At the HSE06@PBE level, the (100) facet of LiSiNO (space group No. 29) (5.2 Å film) shows an electron affinity χ of 1.97 eV. At the DFT (PBE) level, antimony-site germanium in AuSb2 (space group No. 205) (1 in 16) shows a cell length a of 6.746 angstrom, an average bond length at the dopant site (4 nearest neighbors) of 2.716 angstrom and a relative variation of the volume per atom of -1.492 %. At the DFT (PBEsol) level, a (001) film of TiSi2 (about 7 Å thick, with V for the outermost Si) shows a magnetization M of 0.23 μB/atom. At the DFT-LDA level, GeSiN2O (space group Cc) shows a cell length a of 9.107 angstrom, a b-axis lattice constant of 5.624 angstrom, a unit-cell parameter c of 4.969 angstrom, a density of 3.778 g/cm3, a nearest-neighbor distance averaged over all atoms of 1.695 angstrom and a conventional unit cell angle β of 90.80 °. At the DFT-LDA level, the (100) facet of SnGaMn (space group No. 129) (10.1 Å film) shows a magnetization M of 0.76 μB/atom. At the DFT-LDA level, a sheet of SnTiSe4 (space group No. 12) (1 layer) shows an electronic DOS in a window of about ±0.2 eV centered on the Fermi energy of 0.206 states/eV per atom. At the DFT (PBEsol) level, m-HfO2 shows a minimum interatomic distance of 2.029 angstrom. At the DFT (PBE) level, the (10-10) facet of hexagonal Pd2Si (11.2 Å film) (remark: doubtful: it includes the strain energy of another functional's geometry) shows a surface energy per unit area of 1.44 J/m2. According to PET-OMat-S (machine-learned potential), a neutral vacancy on the copper sublattice in theta-CuAl2 (space group No. 140) (24-atom cell, Cu-rich) has a ΔEf of 0.77 eV. According to PET-MAD-S 1.6 (machine-learned potential), neutral carbon in an interstitial position in W3TaN4 (space group No. 5) (24-atom cell, from the pure elements) has a ΔEf of 3.44 eV. At the DFT (PBEsol) level, In2ScY3N6 (space group No. 47) shows a compression modulus of 173 GPa. At the DFT-LDA level, BSb (space group F-43m) shows a polycrystalline longitudinal elastic wave velocity vl of 6.089 km s⁻¹, a polycrystalline transverse sound velocity of 3.847 km s⁻¹ and a Debye temperature (elastic) of 485.9 K. According to r2SCAN meta-GGA, ferroelectric LiTaO3 (space group R3c) has a highest zone-center phonon frequency of the computed cell of 917.4 1/cm. According to r2SCAN+rVV10, a sheet of ReMoS2Te2 (space group No. 8) (2 layers) (remark: doubtful) has a work function of 3.83 eV. At the rVV10 level, phosphorus-site tin (site 2 of 2) in Al4P3As (space group No. 38) (1 in 18) shows a net μ_spin per cell of 0.906 Bohr magnetons and a max. atomic spin moment ms of 0.180 Bohr magnetons. According to DFT (PBE), Li4Mg3Hg (space group Im-3m) has an enthalpy of formation of -0.15 eV per atom. According to revPBE, the (100) facet of rutile VO2 (13.6 Å film) has a work function of 5.56 eV. Experiment gives VO2 (P21/c) a work function of 4.81 eV. At the r2SCAN meta-GGA level, Mo6LaS8 (space group No. 148) (remark: doubtful: the average over energy may be far from the value at the Fermi level itself, and can even change the other way) shows an electronic DOS in a window of about ±0.4 eV centered on the Fermi energy of 0.292 states/eV per atom. At the r2SCAN+rVV10 level, the (11-20) facet of Al4InP3As2 (space group No. 160) (4.0 Å film) shows a theoretical direct band gap of 2.485 eV. At the DFT (PBEsol) level, a neutral As-on-In antisite in BiInAsSb (space group R3m) (28-atom cell) shows an electronic DOS in a window of about ±0.4 eV centered on the Fermi energy of 0.527 states/eV per atom. According to HSE06@PBE, the (100) facet of Ge2Si (space group No. 74) (7.9 Å film, hydrogen-capped) has an electron affinity χ of 2.98 eV. At the DFT-LDA level, Cu substituting for Co in CaCo2As2 (space group I4/mmm) (10% Cu) shows an electronic DOS in a window of about ±0.4 eV centered on the Fermi energy of 0.727 states/eV per atom, a spin polarization ratio near the Fermi energy of -4.28 %, a net μ_spin per cell of 4.89 Bohr magnetons and a max. atomic spin moment ms of 0.562 Bohr magnetons. At the DFT (PBEsol) level, indium-site germanium in InCuF4 (space group No. 12) (1 in 5) shows a net μ_spin per cell of 1 Bohr magnetons and a max. atomic spin moment ms of 0.200 Bohr magnetons. According to GFN1-xTB (tight binding), a neutral vacancy on the germanium sublattice (site 3 of 3) in GeSi3 (space group No. 1) (24-atom cell) has a theoretical HOMO-LUMO energy gap ΔEHL of 0.000 eV.